Calculated properties

Task: estimate the LDA result for Au1 Nb4 [#12].
Answer: DOS within ~0.2 eV of E_F 0.923 states/eV per atom

Q: What does PBEsol give for Ir1 Si2 Ta1 [#26]?
A: The electrical resistivity at 300 K is 91 μΩ·cm.